{"compound": "SnSr₄Te₅", "space_group": "I4/mmm", "system": "valence-band holes", "method": "r2SCAN + spin-orbit coupling", "remark": "The undoped crystal's own electrons and holes change the coefficient by 10 μV/K or more up to 10¹⁸ per cm³ at 900 K, and the second set's often at heavier doping and lower temperature too. Those values hang on the gap, and on giving electrons and holes the same relaxation time. r2SCAN usually makes a gap too narrow. HSE06 gives these bands a gap of 1.08 eV", "peak thermoelectric power factor per relaxation time at 300 K [×10¹⁰ W/(m K² s)]": 22, "peak thermoelectric power factor per relaxation time at 600 K [×10¹⁰ W/(m K² s)]": 34, "peak thermoelectric power factor per relaxation time at 900 K [×10¹⁰ W/(m K² s)]": 43}
{"compound": "Sm(HCO₂)₃ (samarium formate)", "space_group": "R3m", "method": "r2SCAN", "phonon contribution to the Helmholtz free energy (T = 50 K) [meV/atom]": 155, "phonon contribution to the Helmholtz free energy (T = 100 K) [meV/atom]": 154, "phonon contribution to the Helmholtz free energy (T = 200 K) [meV/atom]": 146, "phonon contribution to the Helmholtz free energy (T = 298 K) [meV/atom]": 133, "phonon contribution to the Helmholtz free energy (T = 600 K) [meV/atom]": 66, "phonon contribution to the Helmholtz free energy (T = 1000 K) [meV/atom]": -65}
{"compound": "ZrSe₃ (zirconium triselenide)", "space_group": "P2₁/m", "system": "valence-band holes", "method": "r2SCAN + spin-orbit coupling", "remark": "The undoped crystal's own electrons and holes change the coefficient by 10 μV/K or more up to 10¹⁸ per cm³ at 600 K and up to 10¹⁹ at 900 K, and the second set's often at heavier doping and lower temperature too. Those values, of which some even have their sign reversed, hang on the gap, and on giving electrons and holes the same relaxation time. r2SCAN usually makes a gap too narrow. HSE06 gives these bands a gap of 0.93 eV", "Seebeck coefficient S at T = 600 K and doping concentration 1e+18 cm⁻³ [μV/K]": 207, "Seebeck coefficient S at T = 600 K and doping concentration 1e+19 cm⁻³ [μV/K]": 403, "Seebeck coefficient S at T = 600 K and doping concentration 1e+20 cm⁻³ [μV/K]": 219, "Seebeck coefficient S at T = 600 K and doping concentration 1e+21 cm⁻³ [μV/K]": 73}
{"compound": "CrLaSbO₆", "space_group": "Cc", "method": "r2SCAN+U", "first-neighbor distance r(Cr–O) [angstrom]": 1.84, "first-neighbor distance r(Sb–O) [angstrom]": 1.96, "first-neighbor distance r(La–O) [angstrom]": 2.41}
{"compound": "Al₂TeS₄", "space_group": "I4/m", "method": "r2SCAN", "electron Fröhlich parameter α_e": 1.95, "polaronic binding energy of a conduction electron [meV]": 69, "electron polaron effective mass [m0]": 1.4, "hole Fröhlich coupling constant": 1.94, "hole-polaron binding energy E_b [meV]": 68, "effective mass of the hole polaron [m0]": 1.5}
{"compound": "TaCrSr₄O₈", "space_group": "Cmmm", "method": "r2SCAN+U", "theoretical smallest valence-to-conduction band separation at the same k-point [eV]": 3.17, "theoretical SOC-corrected band gap [eV]": 3.10}
{"compound": "Ga₂ZnSe₂S₂", "space_group": "C2", "system": "free carriers (electrons)", "method": "HSE06 + spin-orbit coupling", "peak thermoelectric power factor per relaxation time at 300 K [×10¹⁰ W/(m K² s)]": 2.0, "peak thermoelectric power factor per relaxation time at 600 K [×10¹⁰ W/(m K² s)]": 8.1, "peak thermoelectric power factor per relaxation time at 900 K [×10¹⁰ W/(m K² s)]": 19}
{"compound": "SrTa2O6", "space_group": "Pnma", "system": "holes", "method": "HSE06 + spin-orbit coupling", "remark": "The holes are so heavy that they may hop rather than move in bands, which the calculation assumes", "Seebeck coefficient S at T = 900 K and doping concentration 1e+18 cm⁻³ [μV/K]": 862, "Seebeck coefficient S at T = 900 K and doping concentration 1e+19 cm⁻³ [μV/K]": 664, "Seebeck coefficient S at T = 900 K and doping concentration 1e+20 cm⁻³ [μV/K]": 465, "Seebeck coefficient S at T = 900 K and doping concentration 1e+21 cm⁻³ [μV/K]": 268}
{"compound": "LaMg2TaN4", "space_group": "Pmn21", "method": "r2SCAN", "powder SHG coefficient [pm/V]": 5.66, "largest nonlinear optical coefficient d with fundamental and second harmonic polarised in the same direction [pm/V]": 8.10, "Miller coefficient [pm/V]": 0.065}
{"compound": "In₃Zr", "space_group": "I4/mmm", "method": "r2SCAN", "energy below which phonons contribute half of the electrical resistivity at 77 K [meV]": 12}
{"compound": "CdAg₂GeS₄", "space_group": "Pna2₁", "system": "free carriers (electrons)", "method": "r2SCAN + spin-orbit coupling", "Seebeck coefficient S at T = 900 K and doping concentration 1e+18 cm⁻³ [μV/K]": -420, "Seebeck coefficient S at T = 900 K and doping concentration 1e+19 cm⁻³ [μV/K]": -230, "Seebeck coefficient S at T = 900 K and doping concentration 1e+20 cm⁻³ [μV/K]": -85}
{"compound": "Zn₂CuCa₂P₃", "space_group": "P6₃/mmc", "method": "r2SCAN", "single-axis rms displacement u_rms (Ca, 298 K) [angstrom]": 0.089, "single-axis rms displacement u_rms (Cu, 298 K) [angstrom]": 0.088, "single-axis rms displacement u_rms (Zn, 298 K) [angstrom]": 0.095, "single-axis rms displacement u_rms (P, 298 K) [angstrom]": 0.080}